Calculated properties

Cd3Te2Se (Cc), vanadium incorporated on the Cd sublattice, site 4a at 0 0.08 0
functional: r2SCAN+rVV10 with HSE06 band edges
transition level above valence band (+1/0): 0.91 eV
transition level below conduction band (+1/0): 0.55 eV

Cu2HgSiTe2S2 (C2), Li incorporated on the Hg sublattice
functional: r2SCAN with HSE06 band edges
transition level above valence band (0/-1): 0.02 eV
transition level below conduction band (0/-1): 0.99 eV